We ran r²SCAN on AlInS3 in No. 169 and found that its calculated density is 3.32 g/cm³, its decomposition energy (negative if stable) is -11 meV atom⁻¹ and its E_coh is 3.99 eV/atom.

We ran r²SCAN on Ag5Sn2 in C2/c and found that its calculated density is 9.52 g/cm³, its decomposition energy (negative if stable) is 62 meV atom⁻¹, its E_coh is 2.92 eV/atom and its density of states at the Fermi energy is 0.28 per eV per atom.